Crystal; Space group; Theory; RPA equilibrium volume [A^3/atom]
rhombohedral Ti₂In₂N; #166; the RPA on the volume (on r2SCAN's orbitals); 16.42
orthorhombic Sc₂ZnN; #63; the RPA on the volume (on r2SCAN's orbitals); 15.10
B20 CoSi; P213; the RPA on the volume (on r2SCAN's orbitals); 10.98